formula, symmetry, theory, maximum electron or hole effective mass over all directions [m0]
PtGeSe, Pca2₁, r²SCAN+rVV10, 0.59
PbSnS₂, Pmc2₁, r²SCAN+rVV10, 1.30
LiZnSb, F4̄3m, r2SCAN meta-GGA, 0.29